DFT results

| Crystal | Symmetry | System | Theory | Share of the lattice thermal conductivity that is tunnelling between modes at 300 K by the Boltzmann equation in a learned potential [%] | Share of the heat-carrying phonons' scattering that is by four-phonon collisions at 300 K by the Boltzmann equation in a learned potential [%] | Free path beyond which half of the heat is carried at 300 K by the Boltzmann equation in a learned potential [nm] | Lattice thermal conductivity along a at 300 K by the Boltzmann equation in a learned potential [W/(m K)] | Lattice thermal conductivity along b at 300 K by the Boltzmann equation in a learned potential [W/(m K)] | Lattice thermal conductivity along c at 300 K by the Boltzmann equation in a learned potential [W/(m K)] |
|---|---|---|---|---|---|---|---|---|---|
| Ba2MgWO6 | Fm-3m | temperature: 300 | Boltzmann equation in PET-MAD, on a structure that the potential relaxed and DFT didn't | 4.00 | 5.0 | 37.1 | 8.37 | 8.37 | 8.37 |
| Li2HfTiRhIrGeSi | R3m | temperature: 300 | Boltzmann equation in PET-OMat, on a structure that the potential relaxed and DFT didn't | 1.94 | 4.0 | 54.5 | 9.30 | 9.30 | 6.81 |
| YScNi2SnTe | P-4m2 | temperature: 300 | Boltzmann equation in PET-MAD, on a structure that the potential relaxed and DFT didn't | 6.69 | 14.7 | 10.5 | 2.63 | 2.63 | 2.09 |
| silver metagermanate | P212121 | temperature: 300 | Boltzmann equation in PET-MAD, on a structure that the potential relaxed and DFT didn't | 28.50 | 13.3 | 10.2 | 1.55 | 1.18 | 1.32 |
| AcTaO4 | P21/c | temperature: 300 | Boltzmann equation in PET-MAD, on a structure that the potential relaxed and DFT didn't | 18.49 | 4.6 | 10.8 | 1.95 | 2.35 | 3.33 |
| In6As4S3 | R3 | temperature: 300, grain: 50 | Boltzmann equation in PET-MAD, on a structure that the potential relaxed and DFT didn't | 1.15 | 11.6 | 202.2 | 7.20 | 7.20 | 6.10 |
| strontium orthosilicate | Pna21 | temperature: 300 | Boltzmann equation in PET-MAD, on a structure that the potential relaxed and DFT didn't | 60.00 | 13.0 | 2.7 | 1.04 | 0.77 | 0.91 |
| Mg2Pt3O8 | R-3m | temperature: 300 | Boltzmann equation in PET-MAD, on a structure that the potential relaxed and DFT didn't | 1.72 | 3.2 | 112.9 | 29.61 | 29.61 | 8.11 |